First-principles data

compound	symmetry	case	functional	volume [Å³ per atom]
IrCoNi2Si4	Pm	(001)-plane biaxial strain: -3%	DFT (PBEsol)	12.0